Simulation summary

Calculations on the band of the rock of CH3 bonded to C (mixed with the Hf-N stretch of N bonded to two C and Hf; symmetric N-C stretch of CH2 bonded to C and N; the 5th highest in wavenumber of 7 such; one mode per cell) at the reacting site after the step O-H* + Hf(NEt2)4 → O-Hf(NEt2)3* + HNEt2 on α-cristobalite SiO2(101) with 4.9 single silanols per nm² (1.6 nm² cell) with r2SCAN+rVV10 (remark: not checked against measurements; the product may have lower forms) yield an infrared band strength per cell for out-of-plane polarisation of 5.2 km/mol.